DFT results

| crystal | symmetry | case | theory | remark | formation energy [eV per atom] |
|---|---|---|---|---|---|
| Ag2CdSiSe4 | I-4, tetragonal | - | MACE-MPA-0 (machine-learned potential) | - | -0.38 |
| MnFe2NiGe2 | P3m1 | - | r2SCAN+rVV10 | doubtful: it includes the strain energy of another functional's geometry | -0.10 |
| La5AlO9 | R3, rhombohedral | - | rSCAN | doubtful: it includes the strain energy of another functional's geometry | -3.65 |
| ordered GeS0.25Se0.75 | Pm, monoclinic | - | DFT (PBE) | doubtful: it includes the strain energy of another functional's geometry | -0.23 |
| Au2AgInSn4 | P2/m, monoclinic | - | LAK | doubtful: it includes the strain energy of another functional's geometry | 0.13 |
| MoSeTe | Imm2, orthorhombic | Imm2 configuration, 55% heteroatomic pairs | PET-MAD-S 1.6 (machine-learned potential) | doubtful: it includes the strain energy of another functional's geometry | -0.51 |
| Li3Ag3PAs | P3m1, trigonal | - | DFT (PBE) | - | -0.33 |
| BaNb3O6 | R3m, rhombohedral | - | DFT (PBE) | - | -2.11 |